Crystal, System, Method, Remark, Result
c-In2O3, "sulfur at the oxygen position (S_O), charge state q = 0", HSE06, -, distance from S to In (the 4th nearest In) 2.48 Å; stretching force constant between S and In (the 4th nearest In) 6.4 eV/Å²
clean Cu(111), "ordered monolayer of the thiol C11H22S (R-SH → RS* + ½ H2, R = undec-10-enyl), 1-molecule cell, 3.64 molecules/nm²", rev-vdW-DF2, this kind of calculation missed its lab check; without the metal adatoms that real thiolates bind; such changes were mostly too negative, change in work function on coating -0.79 eV